First-principles data

formula & symmetry & functional & HSE06 max(⟨m_e*⟩, ⟨m_h*⟩) [m₀] \\
\hline
Ga3PSe3 & Pmn21 & HSE06 & 0.77 \\